DFT results

Formula	Symmetry	System	Method	Remark	Specific surface energy [J/m2]
K3MoN3	Cmcm	(100) surface	r²SCAN	-	0.5
monoclinic BiSbCl8(120) surface	No. 3	-	r²SCAN+rVV10	-	0.1
tetragonal Fr4MnCl6(112) surface	No. 139	non-spin-polarized	r²SCAN+U+rVV10	-	0.3
rhombohedral calcium metasilicate(10-10) surface	No. 148	-	r²SCAN	-	1.2
tetragonal Mg30CoAlO32(001) surface	No. 123	-	r²SCAN+U	may be polar	1.1
monoclinic As4Te4(010) surface	No. 14	-	r²SCAN	-	0.1
Nb3Te4	P63/m	(21-30) surface	r²SCAN+rVV10	-	0.8
cubic TaRu3B(310) surface	No. 221	-	r²SCAN	-	2.8
cubic ordered Cs0.875Li0.125Sn(110) surface	No. 205	-	r²SCAN	perhaps lowered by a distortion	0.3
Ba2Zn2Be2Mn2As2Te5	I-4m2	(105) surface	r²SCAN+rVV10	-	0.7
orthorhombic YCrS3(100) surface	No. 62	-	r²SCAN+rVV10	-	1.1
ZrMoN2	P63/mmc	(10-11) surface	r²SCAN	-	1.4
monoclinic LiNdBe2F8(100) surface	No. 4	-	r²SCAN	-	0.4
AgCu2AsS4	Pmn21	(230) surface	r²SCAN+rVV10	perhaps lowered by a distortion	0.4
trigonal Y6ZnGe2S14(01-11) surface	No. 143	-	r²SCAN	-	0.7
monoclinic RbCdInBi2(11-1) surface	No. 11	-	r²SCAN+rVV10	-	0.3